Calculated properties

* PtNiSi in I-4m2: PW91 (remark: doubtful: it includes the strain energy of another functional's geometry) formation energy from the elements -0.58 eV per atom
* Sn3ZnO4 in Pmm2: LDA (remark: doubtful: it includes the strain energy of another functional's geometry) formation energy from the elements -1.43 eV per atom